{"compound": "shandite-type Pd₃Tl₂S₂", "system": "neutral S_Tl defect (6-fold site), 28-atom cell", "method": "MVS", "density of states within about 0.4 eV of the Fermi level [states/eV per atom]": 0.526}
{"compound": "tetragonal Y₄GeSnSe₂", "space_group": "I-4m2, #119", "system": "neutral v_Ge defect, 32-atom cell", "method": "r2SCAN", "density of states within about 0.4 eV of the Fermi level [states/eV per atom]": 0.259}
{"compound": "tetragonal La₂Pd₄BiSb₃", "space_group": "P-4m2, #115", "system": "neutral Sbᵢ defect, 30-atom cell", "method": "PBEsol", "density of states within about 0.4 eV of the Fermi level [states/eV per atom]": 0.435}
{"compound": "trigonal NbCrP", "space_group": "P31m, #157", "method": "PBEsol", "density of states within about 0.4 eV of the Fermi level [states/eV per atom]": 0.793, "spin polarisation near the Fermi level [%]": 8.16, "largest spin moment on one atom [μB]": 0.159}
{"compound": "hexagonal YPt₂Ni₃", "space_group": "P6/mmm, #191", "method": "PBEsol", "density of states within about 0.4 eV of the Fermi level [states/eV per atom]": 1.031, "spin polarisation near the Fermi level [%]": -14.85, "shear modulus (Hill average) [GPa]": 82.32, "Young's modulus (Hill average) [GPa]": 215.1, "largest spin moment on one atom [μB]": 0.290, "Poisson's ratio (Hill average)": 0.306}
{"compound": "V9W4", "space_group": "R-3m", "method": "r2SCAN+SOC", "density of states within about 0.4 eV of the Fermi level [states/eV per atom]": 0.794}
{"compound": "HfZrTi2Si8", "space_group": "Pmm2", "method": "HSE06", "density of states within about 0.4 eV of the Fermi level [states/eV per atom]": 0.214}
{"compound": "monoclinic Nb₃Mo₂CrC₄N₂", "space_group": "C2/m, #12", "method": "HSE06", "remark": "not the ground state; doubtful", "density of states within about 0.4 eV of the Fermi level [states/eV per atom]": 0.341, "energy of mixing from Nb3Mo2CrN6 and Nb3Mo2CrC6 in the C2/m structure [meV/atom]": 30.16}
{"compound": "cubic Hf₂RuRh", "space_group": "Fm-3m, #225", "system": "Fe_Rh defect, 1 in 8", "method": "PBEsol", "density of states within about 0.4 eV of the Fermi level [states/eV per atom]": 0.707, "spin polarisation near the Fermi level [%]": 3.59, "net spin moment of the cell [μB]": 0.985, "largest spin moment on one atom [μB]": 0.921}
{"compound": "TiAu4", "space_group": "C2/m", "system": "As substituting for Au, 1 in 24", "method": "HSE06", "density of states within about 0.4 eV of the Fermi level [states/eV per atom]": 0.348}
{"compound": "Ti2TaMoS8", "space_group": "Imm2", "method": "GFN1-xTB (tight binding)", "remark": "doubtful: it relaxed to a cell whose proportions differ from the given one's by over 8%", "density of states within about 0.4 eV of the Fermi level [states/eV per atom]": 0.612}
{"compound": "triclinic MgNiZn₁₁", "space_group": "P-1, #2", "system": "Ga_Zn defect (next to 10 Zn), 1 in 22", "method": "r2SCAN+rVV10", "density of states within about 0.4 eV of the Fermi level [states/eV per atom]": 0.286}
{"compound": "tetragonal RhCu₂Al₃", "space_group": "P4/mmm, #123", "system": "Pb_Al defect (next to 6 Al, 4 Cu and 4 Rh), 1 in 12", "method": "r2SCAN", "density of states within about 0.4 eV of the Fermi level [states/eV per atom]": 0.337}
{"compound": "monoclinic Zr₅TaSb₂", "space_group": "C2/c, #15", "system": "neutral v_Ta defect, 32-atom cell", "method": "PBEsol", "density of states within about 0.4 eV of the Fermi level [states/eV per atom]": 0.924}
{"compound": "tetragonal Pt₅InBi", "space_group": "P4/mmm, #123", "method": "LDA", "density of states within about 0.4 eV of the Fermi level [states/eV per atom]": 0.408}
{"compound": "rhombohedral Nb₃MoS₇Se", "space_group": "R3m, #160", "system": "neutral v_S defect (site 4 of 7), 36-atom cell", "method": "rVV10", "density of states within about 0.4 eV of the Fermi level [states/eV per atom]": 0.541}
{"compound": "monoclinic PtTa₂S₆", "space_group": "C2/m, #12", "method": "rev-vdW-DF2", "density of states within about 0.4 eV of the Fermi level [states/eV per atom]": 0.149}
{"compound": "orthorhombic WMoRh₂Co₄", "space_group": "Amm2, #38", "system": "Fe_Mo defect, 1 in 4", "method": "HSE06", "density of states within about 0.4 eV of the Fermi level [states/eV per atom]": 0.406, "spin polarisation near the Fermi level [%]": 0.47, "net spin moment of the cell [μB]": 24.3, "largest spin moment on one atom [μB]": 3.453}
{"compound": "tetragonal NbCoAl₅", "space_group": "P4/mmm, #123", "system": "neutral Nb_Co defect, 28-atom cell", "method": "HSE06", "density of states within about 0.4 eV of the Fermi level [states/eV per atom]": 0.387}
{"compound": "Sn4Ge3", "space_group": "P1", "system": "neutral Ge vacancy (site 5 of 6), 28-atom cell", "method": "HSE06", "density of states within about 0.4 eV of the Fermi level [states/eV per atom]": 0.211}
{"compound": "hexagonal Ba₄MgAg₂", "space_group": "P6₃/mmc, #194", "system": "neutral v_Ba defect (6-fold site), 42-atom cell", "method": "PBEsol", "density of states within about 0.4 eV of the Fermi level [states/eV per atom]": 0.997}
{"compound": "tetragonal AuCu₄Zn₄", "space_group": "I4/mmm, #139", "system": "In_Zn defect, 1 in 12", "method": "PBEsol", "density of states within about 0.4 eV of the Fermi level [states/eV per atom]": 0.276}
{"compound": "tetragonal La₃ScSn₁₂", "space_group": "P4/mmm, #123", "method": "AM05", "density of states within about 0.4 eV of the Fermi level [states/eV per atom]": 0.560}
{"compound": "triclinic SrAg₈Ga₄", "space_group": "P-1, #2", "system": "Li_Ag defect (10-fold site), 1 in 16", "method": "r2SCAN", "density of states within about 0.4 eV of the Fermi level [states/eV per atom]": 0.288}
{"compound": "Y2Rh3Au", "space_group": "R-3m", "system": "neutral Y-on-Rh antisite, 24-atom cell", "method": "r2SCAN+SOC", "density of states within about 0.4 eV of the Fermi level [states/eV per atom]": 0.729}
{"compound": "LaYSbO2", "space_group": "I4mm", "system": "neutral La-on-Y antisite, 25-atom cell", "method": "rev-vdW-DF2", "density of states within about 0.4 eV of the Fermi level [states/eV per atom]": 0.164}
{"compound": "Hf3S4Te2", "space_group": "P3m1", "system": "neutral Hf vacancy (site 2 of 3), 36-atom cell", "method": "HSE06+D3(BJ)", "remark": "doubtful: the cell, or its vacuum, may be too small for this result", "density of states within about 0.4 eV of the Fermi level [states/eV per atom]": 0.102}
{"compound": "rhombohedral Zr₄N₃", "space_group": "R3m, #160", "system": "neutral v_N defect (site 1 of 3), 28-atom cell", "method": "PBEsol", "density of states within about 0.4 eV of the Fermi level [states/eV per atom]": 0.513}
{"compound": "orthorhombic Sc₄ZrNi₂Bi", "space_group": "Fmmm, #69", "system": "Sb_Bi defect, 1 in 4", "method": "r2SCAN+SOC", "density of states within about 0.4 eV of the Fermi level [states/eV per atom]": 0.948}
{"compound": "tetragonal BaCa₂Mg", "space_group": "P4/mmm, #123", "system": "Zn_Mg defect, 1 in 8", "method": "WC", "density of states within about 0.4 eV of the Fermi level [states/eV per atom]": 1.150}
{"compound": "hexagonal MgCo₆SbAs₃", "space_group": "P-6m2, #187", "system": "neutral v_Co defect (4-fold site), 33-atom cell", "method": "r2SCAN", "density of states within about 0.4 eV of the Fermi level [states/eV per atom]": 0.534, "spin polarisation near the Fermi level [%]": -3.73, "net spin moment of the cell [μB]": 12.29, "largest spin moment on one atom [μB]": 1.251}
{"compound": "monoclinic Hf₂Ti₃Si₄", "space_group": "P2₁/c, #14", "system": "Sc_Hf defect, 1 in 8", "method": "HSE06", "density of states within about 0.4 eV of the Fermi level [states/eV per atom]": 0.461}